First-principles data

Compound & Functional & Remark & E$_{th}$ (thermochemical, 0 K) [eV] \\
\hline
gas-phase ion-pair formation e⁻ + GaMe(NHtBu) → GaMe⁺ + NHtBu⁻ + e⁻ & PBE0-D3(BJ)//ωB97X-D3(BJ) & not checked against measurements & 8.97 \\
the gas-phase dissociative electron attachment e⁻ + BH(AsH3) → BH⁻ + AsH3 & B2GP-PLYP-D3(BJ)//ωB97X-D3(BJ) & not checked against measurements; a ground state's spin is unsure; a species has a lower, rearranged form; the neutral has a lower form & 0.25 \\